DFT results

With optPBE-vdW, we obtain for Zr3O [R-3c] (remark: doubtful: it includes the strain energy of another functional's geometry) a formation energy of -1.5 eV/atom.
Calculations on Ba3Al2Ge2 [Immm] with BEEF-vdW (remark: doubtful: it includes the strain energy of another functional's geometry) yield a formation energy of -0.5 eV/atom.
Calculations on SnInSr2 [No. 11] with rev-vdW-DF2 (remark: doubtful: it includes the strain energy of another functional's geometry) yield a formation energy of -0.6 eV/atom.
Calculations on KAg3ZrSe4 [P-43m] with LAK yield a formation energy of -0.9 eV/atom.
Calculations on AlB2-type TiB2 [No. 191] with r2SCAN yield a formation energy of -1.1 eV/atom. When it is measured, the formation enthalpy is -70 kcal/mol (298 K).
With PET-OMat-S (machine-learned potential), we obtain for Sn4CdTe5 [No. 139] a formation energy of -0.3 eV/atom.
With PBEsol, we obtain for PbSn2Nb3Zr3 [No. 189] a formation energy of -0.2 eV/atom.
Calculations on AgCo3 [No. 59] with LDA (remark: doubtful: it includes the strain energy of another functional's geometry) yield a formation energy of 0.4 eV/atom.
With SCAN+rVV10, we obtain for HgLi2Br4 [No. 82] a formation energy of -1.3 eV/atom.
With optPBE-vdW, we obtain for ordered Cu2ZnSn0.5Ge0.5Se0.5S1.5Te2 [No. 8] (remark: doubtful: it includes the strain energy of another functional's geometry) a formation energy of -0.3 eV/atom.
With PBEsol, we obtain for Cs2Ag4BrCl5 [Amm2] a formation energy of -1.0 eV/atom.
With r2SCAN, we obtain for Na3BrI2 [I4/mmm] a formation energy of -1.7 eV/atom.
Calculations on As7P [No. 1] with PET-OMat-S (machine-learned potential) (remark: doubtful: it includes the strain energy of another functional's geometry) yield a formation energy of 0.0 eV/atom.
Calculations on WMo [Cmme] with r2SCAN yield a formation energy of 0.0 eV/atom.
Calculations on In4Lu2C3At6 [No. 12] with rev-vdW-DF2 yield a formation energy of -0.1 eV/atom.
Calculations on NbTa2Sr4LiO12 [No. 139] with MACE-MPA-0 (machine-learned potential) yield a formation energy of -3.0 eV/atom.
With PBEsol, we obtain for NiPt2Co [No. 139] a formation energy of -0.1 eV/atom.
Calculations on IrLaGeN [No. 129] with PBEsol yield a formation energy of -0.9 eV/atom.
Calculations on PtLa2As [No. 63] with PBEsol yield a formation energy of -1.2 eV/atom.
With SevenNet-0 (machine-learned potential), we obtain for MnAg2SiS4 [No. 121] a formation energy of -0.4 eV/atom.
Calculations on IrCuLaGe2 [No. 119] with r2SCAN yield a formation energy of -0.6 eV/atom.
With HSE06, we obtain for SrCO3 [No. 11] a formation energy of -2.4 eV/atom. Measurements on SrCO3 (Pnma) find a formation enthalpy of -1220.1 kJ/mol (298 K).
Calculations on an ultrathin sheet of TiGeTe4 [No. 36] (1 ML) with LDA (remark: doubtful: it includes the strain energy of another functional's geometry) yield a formation energy of -0.3 eV/atom.
With PET-OMAD-S (machine-learned potential), we obtain for Pt2Rh3RuIr [No. 8] a formation energy of 0.0 eV/atom.
With SevenNet-l3i5 (machine-learned potential), we obtain for Cs6AgAu3I2 [C2] a formation energy of -0.7 eV/atom.
Calculations on ordered Ta0.25Nb0.75CoP [No. 6] with r2SCAN yield a formation energy of -0.9 eV/atom.
Calculations on MoTa5Si8 [No. 38] with rMS-RPBEl (remark: doubtful: it includes the strain energy of another functional's geometry) yield a formation energy of -0.3 eV/atom.
With PET-OMat-S (machine-learned potential), we obtain for NiCa2 [No. 62] a formation energy of -0.1 eV/atom.
With HSE06, we obtain for NiCaCN [No. 129] (remark: doubtful: it includes the strain energy of another functional's geometry) a formation energy of -0.4 eV/atom.
Calculations on Co5RuGe2Si [Amm2] with optPBE-vdW yield a formation energy of -0.1 eV/atom.
Calculations on ordered Ga1.5Al0.5NP [No. 160] with PET-OMat-S (machine-learned potential) yield a formation energy of -0.3 eV/atom.
With AM05, we obtain for Ta2Zr4C5 [No. 12] (remark: doubtful: it includes the strain energy of another functional's geometry) a formation energy of -0.9 eV/atom.